First-principles data

formula, functional, remark, reaction energy (each species adsorbed separately) [eV]
HI* → H* + I* on Mo(111), r²SCAN+rVV10//rev-vdW-DF2, not checked against measurements, -2.67